Within RPBE//rev-vdW-DF2, the elementary step CCHCHCC* + * → CCHCHC* + C* on Rh(100) (remark: not checked against measurements) is found to have a reaction energy (each species adsorbed separately) of -0.89 eV.